Q: What does r²SCAN+rVV10 give for HNMe2 adsorbed on α-quartz SiO2(0001) with 9.7 F per nm² (coverage 0.70 per nm², intact)?
A: The shortest bond from adsorbate N to surface Si is 2.02 Å, the shortest hydrogen bond (N-H···F, from the adsorbate's H to the acceptor) is 2.09 Å, the largest change in C-N bond length on adsorption is 0.029 Å and the largest change in C-H bond length on adsorption is -0.012 Å.